## FeNi3B4 (No. 8)
SevenNet-0 (machine-learned potential) results
volume: 8 Å³/atom

## LuNaSSe (No. 109), +0.5% [110] uniaxial strain
PBE+rVV10L results
hole mass (harmonic mean over directions): 0.514 m_e